Simulation summary

Formula, System, Functional, Remark, Result
atomic sulfur occupying a subsurface interstice of the stepped Mo(321) facet, "1.8 S atoms/nm², most stable site 2.15 to 4.3 Å deep", rev-vdW-DF2, "metastable, as a structure with a displaced host atom lies over 1 eV lower", S height above the topmost atoms of the clean surface -5.10 Å; S–Mo NN distance 2.16 Å; atoms-in-molecules (AIM) charge of sulfur -1.09 e
S at a subsurface interstitial site of Si-terminated NiSi2(111), "2.0 S atoms/nm², most stable site up to 2.58 Å deep", rev-vdW-DF2, "a host atom moved far off its site; metastable, as a structure with a displaced host atom lies lower", S height above the topmost atoms of the clean surface -2.14 Å; S–Si NN distance 2.14 Å; S–Ni NN distance 2.18 Å; atoms-in-molecules (AIM) charge of sulfur -1.16 e